Within HSE06 on r²SCAN geometries, an In atom (bonded to 6 O at 2.10 to 2.51 Å) in low-density amorphous InGaZnO<sub>4</sub> (5.24 g/cm³) (sample 2, generated by quenching, no defect introduced) (remark: such values missed their lab check, which had only other elements; a learned potential made the glass) is found to have a QCC C_Q for In-115 of 187 MHz.